SrPd2Ge (R-3m) by DFT-r2SCAN => mean Bader charge on strontium atoms 1.42 e, mean Bader charge on palladium atoms -0.67 e, mean Bader charge on germanium atoms -0.07 e
rhombohedral sodium lead indium chloride (NaPb₂InCl₆) (R3, rhombohedral) by r2SCAN+rVV10 => mean Bader charge on sodium atoms 0.89 e, mean Bader charge on lead atoms 1.33 e, mean Bader charge on indium atoms 0.79 e, mean Bader charge on chlorine atoms -0.72 e
monoclinic Cu₂O(SeO₄) (C2/m, monoclinic) by r2SCAN+U => mean Bader charge on copper atoms 1.28 e, mean Bader charge on selenium atoms 2.97 e, mean Bader charge on oxygen atoms -1.11 e
La2Mg3Ag4 (Cmce) by DFT-r2SCAN => mean Bader charge on lanthanum atoms 1.33 e, mean Bader charge on magnesium atoms 1.35 e, mean Bader charge on silver atoms -1.68 e
rhombohedral MgFeTi(PO₄)₃ (R3c, rhombohedral) by r2SCAN+U => mean Bader charge on magnesium atoms 1.80 e, mean Bader charge on iron atoms 2.07 e, mean Bader charge on titanium atoms 2.48 e, mean Bader charge on phosphorus atoms 3.91 e, mean Bader charge on oxygen atoms -1.51 e
trigonal cesium potassium cadmium fluoride (Cs₃KCd₂F₉) (P3̄m1, trigonal) by DFT-r2SCAN => mean Bader charge on cesium atoms 0.92 e, mean Bader charge on potassium atoms 0.88 e, mean Bader charge on cadmium atoms 1.57 e, mean Bader charge on fluorine atoms -0.75 e
orthorhombic Hf-Fe-Zn compound Hf₃FeZn₂ (Cmmm, orthorhombic) by DFT-r2SCAN => mean Bader charge on hafnium atoms 1.19 e, mean Bader charge on iron atoms -1.37 e, mean Bader charge on zinc atoms -1.10 e
orthorhombic Sc-Ni-Cu compound Sc₂Ni₂Cu (Immm, orthorhombic) by DFT-r2SCAN => mean Bader charge on scandium atoms 1.51 e, mean Bader charge on nickel atoms -1.15 e, mean Bader charge on copper atoms -0.71 e
monoclinic zinc molybdenum oxide (ZnMo₂O₇) (P2₁, monoclinic) by DFT-r2SCAN => mean Bader charge on zinc atoms 1.43 e, mean Bader charge on molybdenum atoms 2.76 e, mean Bader charge on oxygen atoms -0.99 e
orthorhombic LaY₂PdPt₂Sn₃ (Amm2, orthorhombic) by DFT-r2SCAN => mean Bader charge on lanthanum atoms 1.50 e, mean Bader charge on yttrium atoms 1.75 e, mean Bader charge on palladium atoms -1.07 e, mean Bader charge on platinum atoms -1.76 e, mean Bader charge on tin atoms -0.14 e
V2Ir3Pt (Cmmm) by DFT-r2SCAN => mean Bader charge on vanadium atoms 1.31 e, mean Bader charge on iridium atoms -0.68 e, mean Bader charge on platinum atoms -0.56 e
rhombohedral Ca-Au-Al compound CaAu₂Al (R3̄m, rhombohedral) by DFT-r2SCAN => mean Bader charge on calcium atoms 1.47 e, mean Bader charge on gold atoms -1.58 e, mean Bader charge on aluminum atoms 1.69 e